compound & space group & theory & result \\
\hline
TiVO4 & C2221 & r2SCAN+U & site moments (V) 0.81 μB \\
calcium manganese germanide CaMnGe$_3$ & P6$_3$/mmc, hexagonal & r2SCAN meta-GGA & site moments (Mn) 2.92 μB; site moments (Ge) -0.07 μB \\
Ba2CaLa & P4mm & r2SCAN meta-GGA & site moments (Ca) -0.07 μB; site moments (La) 0.28 μB \\
intermetallic CrCo$_{14}$Ni & P4/mmm, tetragonal & r2SCAN meta-GGA & site moments (Cr) -2.81 μB; site moments (Ni) 0.80 μB \\
Np3P4 & I-43d & r2SCAN meta-GGA & site moments (Np) 3.02 μB; site moments (P) -0.20 μB \\
intermetallic MgRh$_{14}$Cu & P4/mmm, tetragonal & r2SCAN meta-GGA & site moments (Cu) 0.06 μB \\
K3NpCl6 & P21/c & r2SCAN+rVV10 & site moments (Np) 3.68 μB \\
intermetallic VMnNi$_{14}$ & P4/mmm, tetragonal & r2SCAN meta-GGA & site moments (V) -0.90 μB; site moments (Mn) 3.56 μB \\
gallium chromium vanadium telluride GaCr$_3$VTe$_8$ & R3m, rhombohedral & r2SCAN+rVV10 & site moments (Ga) 0.04 μB; site moments (Cr) 3.07 μB; site moments (V) 1.98 μB \\
Li$_2$MoOF$_5$ & Cm, monoclinic & r2SCAN+U & site moments (Mo) 0.46 μB; site moments (O) -0.10 μB \\
intermetallic Y$_2$MgSn$_2$ & Immm, orthorhombic & r2SCAN meta-GGA & site moments (Y) 0.23 μB; site moments (Mg) 0.06 μB \\
intermetallic CoPdIn$_2$ & P4/mmm, tetragonal & r2SCAN meta-GGA & site moments (Co) 1.38 μB; site moments (Pd) 0.04 μB \\
europium gadolinium nitride EuGd$_4$N$_5$ & I4/mmm, tetragonal & r2SCAN meta-GGA & site moments (Eu) 6.20 μB \\
tetragonal Rh5 U1 Zn2 & I4/mmm & r2SCAN meta-GGA & site moments (U) -0.27 μB \\
sodium iron ruthenium oxide Na$_2$FeRuO$_6$ & P2$_1$/c, monoclinic & r2SCAN+U & site moments (Fe) 3.91 μB; site moments (Ru) -0.48 μB \\
intermetallic VCr$_2$Ni$_9$ & P4/mmm, tetragonal & r2SCAN meta-GGA & site moments (V) 0.17 μB; site moments (Cr) 2.70 μB \\
Ba3Fe2GaO9 & P-3m1 & r2SCAN+U & site moments (Fe) 3.44 μB \\
intermetallic GdPdTl & P-62m, hexagonal & r2SCAN meta-GGA & site moments (Gd) 7.15 μB \\
intermetallic V$_2$FeGa & F-43m, cubic & r2SCAN meta-GGA & site moments (Fe) 2.00 μB \\
C$_4$H$_{10}$Cl$_4$O$_2$W & Cc, monoclinic & r2SCAN+rVV10 & site moments (W) 1.00 μB \\
barium gadolinium uranium oxide Ba$_2$GdUO$_6$ & C2/m, monoclinic & r2SCAN+U & site moments (Gd) 6.84 μB; site moments (U) 0.90 μB \\
bismuth magnesium chromium oxide Bi$_2$MgCrO$_6$ & P-1, triclinic & r2SCAN+U & site moments (Cr) 1.74 μB \\
FePd4In & C2/m & r2SCAN meta-GGA & site moments (Fe) 3.45 μB \\
intermetallic FeNiZn & I4mm, tetragonal & r2SCAN meta-GGA & site moments (Fe) 2.86 μB; site moments (Ni) 0.50 μB; site moments (Zn) -0.06 μB \\
PaPuMoO6 & P-31c & r2SCAN+U & site moments (Pa) 0.08 μB; site moments (Pu) 3.77 μB; site moments (Mo) 1.65 μB \\
thallium copper manganese telluride Tl$_2$Cu$_2$MnTe$_4$ & C2/m, monoclinic & r2SCAN+rVV10 & site moments (Mn) 4.07 μB \\
potassium manganese vanadium chloride K$_2$MnVCl$_6$ & P2$_1$/c, monoclinic & r2SCAN+U & site moments (Mn) 4.50 μB; site moments (V) 2.55 μB \\
CuRe2(NH3)4O8 & P-1 & r2SCAN+U+rVV10 & site moments (Cu) 0.67 μB \\
manganese titanium sulfide MnTi$_5$S$_{10}$ & P-3m1, trigonal & r2SCAN+rVV10 & site moments (Mn) 3.98 μB \\
BaCuRuO5 & P-1 & r2SCAN meta-GGA & site moments (Cu) -0.46 μB \\
intermetallic NiAu$_6$Zn & P4/mmm, tetragonal & r2SCAN meta-GGA & site moments (Ni) 0.10 μB \\
intermetallic TiNiPdPt & I-4m2, tetragonal & r2SCAN meta-GGA & site moments (Ti) -0.08 μB; site moments (Ni) 0.29 μB; site moments (Pd) 0.05 μB \\